First-principles data

[rVV10] monoclinic ordered HfS1.25Se0.5Te0.25 in No. 8 (remark: doubtful: the average over energy may be far from the value at the Fermi level itself, and can even change the other way): density of states within about 0.4 eV of the Fermi energy = 0.192 states/eV per atom
[GAM] monoclinic ordered Ti2TaMo0.5W0.5Al8 in No. 6 (remark: doubtful: the cells may differ in a second way, such as a distortion that only some of them made, so their differences needn't come from the stated change): density of states within about 0.4 eV of the Fermi energy = 0.549 states/eV per atom, ΔH_mix relative to Ti2TaMoAl8 (Amm2) and Ti2TaWAl8 (Amm2) = -1.114 meV atom⁻¹
[hybrid DFT (HSE06)] triclinic CaAl3Ge in No. 1 (remark: doubtful): density of states within about 0.4 eV of the Fermi energy = 0.346 states/eV per atom
[r2SCAN+D3(BJ)] monoclinic PdNb2S6 in No. 12, substitutional Ti impurity at the Nb site (Ti_Nb), 1 of 6 replaced: density of states within about 0.4 eV of the Fermi energy = 0.177 states/eV per atom
[DFT (r2SCAN)] tetragonal MoPt3 in No. 123: density of states within about 0.4 eV of the Fermi energy = 0.782 states/eV per atom
[r2SCAN+D3(BJ)] monoclinic YPd8Cu4 in No. 12: density of states within about 0.4 eV of the Fermi energy = 0.754 states/eV per atom
[DFT (LDA)] tetragonal CaZn2Al2 in No. 139: density of states within about 0.4 eV of the Fermi energy = 0.355 states/eV per atom
[DFT (LDA)] orthorhombic La2Ni2Au in No. 65, substitutional Ba impurity at the La site (Ba_La), x_Ba = 25%: density of states within about 0.4 eV of the Fermi energy = 0.769 states/eV per atom
[DFT (r2SCAN)] YIn7 in Fm-3m, neutral O interstitial, 32-atom cell: density of states within about 0.4 eV of the Fermi energy = 0.457 states/eV per atom
[HSE03] triclinic In7GeN6As2 in No. 1, pair in the close arrangement: density of states within about 0.4 eV of the Fermi energy = 0.062 states/eV per atom
[HSE12s] hexagonal Nb2Mn3Rh in No. 194, substitutional Cu impurity at the Rh site (Cu_Rh), 1 of 6 replaced (remark: doubtful: it relaxed to a cell whose proportions differ from the given one's by over 8%): density of states within about 0.4 eV of the Fermi energy = 0.568 states/eV per atom
[mBEEF] tetragonal V2S in No. 129, neutral vacant S site (Va_S), supercell of 24 atoms: density of states within about 0.4 eV of the Fermi energy = 0.725 states/eV per atom